With r2SCAN+rVV10, we obtain for CsMgSbTe3 [Cmc2_1] a Te 5s-band center vs. VBM (occupied states) of -10.60 eV, an electron occupation of the 5p subshell per tellurium atom of 4.8 and a Te 5p-band center vs. VBM (occupied states) of -1.98 eV.
With DFT-r2SCAN, we obtain for RbSr2RuO5 [Immm] a modulus of the strontium nuclear quadrupole coupling e²Qq/h of 28.6 MHz, a highest zero-field quadrupole resonance frequency of the Sr nuclei of 4.69 MHz, a principal EFG component Vzz at the Ru site of 9.59 ×10²¹ V/m², a Ru quadrupolar asymmetry parameter ηQ of 0.30, a modulus of the ruthenium nuclear quadrupole coupling e²Qq/h of 107 MHz and a highest zero-field quadrupole resonance frequency of the Ru nuclei of 31.4 MHz.
Calculations on C32H30CoN2O10 [P-1] with r2SCAN+rVV10 yield a saturation magnetic polarisation Js of 0.050 T.
Calculations on NiPd2Bi4 [C2/m] with DFT-r2SCAN (remark: metallic, and in good metals electrons carry most of the heat) yield a Pugh ratio (K/G) of 2.92, a speed of sound (longitudinal) of 3.17 km s⁻¹, a transverse elastic wave velocity vt of 1.54 km s⁻¹, a mean sound velocity vm of 1.73 km s⁻¹, a T_Debye of 180 K and a κph,min of 0.43 W/m·K.
Calculations on CaLa2P [R-3m] with r2SCAN+rVV10 yield an average partial charge on calcium by Bader partitioning of 0.00 e, an average partial charge on lanthanum by Bader partitioning of 0.99 e and an average partial charge on phosphorus by Bader partitioning of -1.86 e.
Calculations on Ba5PdAu2O [Cmc2_1] with DFT-r2SCAN yield a DOS at the Fermi level (SOC included) of 0.43 per eV per atom.
Calculations on BaPtBi3 [Pmn2_1] with r2SCAN+rVV10 yield an ε″ (interband, 3 eV) of 13 and an ε″ (interband, 5 eV) of 7.3.
Calculations on CuCo2Se4 [C2/m] with DFT-r2SCAN yield a principal EFG component Vzz at the Cu site of -2.42 ×10²¹ V/m², a Cu quadrupolar asymmetry parameter ηQ of 0.61, a modulus of the copper nuclear quadrupole coupling e²Qq/h of 12.9 MHz, a highest zero-field quadrupole resonance frequency of the Cu nuclei of 6.84 MHz, a principal EFG component Vzz at the Co site of 1.45 ×10²¹ V/m² and a Co quadrupolar asymmetry parameter ηQ of 0.50.